First-principles data

We ran DD-PBE0 on HSE06 geometries on a Ge atom occupying a Ga lattice site neighboring the Ga vacancy (GeGa–VGa) in beta-gallia (charge -1, spin 1/2, on the Ga site with 4 O at a mean 1.84 Å and the Ga site with 4 O at a mean 1.84 Å, about Cs symmetry, nucleus: O with 3 Ga at 2.01 to 2.07 Å, with the most spin) (remark: this charge is never the stable one) and found that its ¹⁷O A_iso is -51.5 MHz, its axial component of the ¹⁷O hyperfine tensor, (A∥ − A_iso)/2 is -129 MHz, its ¹⁷O CQ is -14.2 MHz and its N↑ − N↓ in the atom's Voronoi cell is 0.867 electrons. We ran PBEsol on HSE06 geometries on F on O's site next to interstitial F in monoclinic HfO2 [P21/c] (charge -1, spin 1/2, on the O site with 3 Hf at a mean 2.08 Å, about C1 symmetry, nucleus: O with 4 Hf at 2.12 to 2.30 Å, 2.12 Å from the atom with the most spin) and found that its ¹⁷O A_iso is -0.64 MHz, its axial component of the ¹⁷O hyperfine tensor, (A∥ − A_iso)/2 is -4.73 MHz, its ¹⁷O CQ is 0.34 MHz and its N↑ − N↓ in the atom's Voronoi cell is 0.069 electrons. When interstitial C (C_i) in alpha-aluminium oxide [R-3c] (charge +3, spin 1/2, about C1 symmetry, nucleus: O with 1 C at 1.37 Å and 3 Al at 1.95 to 2.24 Å, 1.37 Å from the atom with the most spin) is calculated with PBEsol on HSE06 geometries (remark: a lower, rearranged state exists), the ¹⁷O A_iso is -22.2 MHz, the axial component of the ¹⁷O hyperfine tensor, (A∥ − A_iso)/2 is -14.0 MHz, the ¹⁷O CQ is -7.34 MHz and the N↑ − N↓ in the atom's Voronoi cell is 0.077 electrons. We ran HSE06 on an As atom occupying a Si lattice site neighboring a B atom occupying a Si lattice site (AsSi–BSi) in low quartz (silicon dioxide) (charge -1, spin 1/2, about C1 symmetry, nucleus: O with 1 B at 1.49 Å and 1 As at 1.77 Å, 1.77 Å from the atom with the most spin) (remark: this charge is never the stable one) and found that its ¹⁷O A_iso is -66.3 MHz, its axial component of the ¹⁷O hyperfine tensor, (A∥ − A_iso)/2 is -51.4 MHz, its ¹⁷O CQ is -7.60 MHz, its asymmetry parameter η is 0.64, its N↑ − N↓ in the atom's Voronoi cell is 0.278 electrons and its s-projected spin magnetization within the atom's PAW sphere is 0.010 electrons.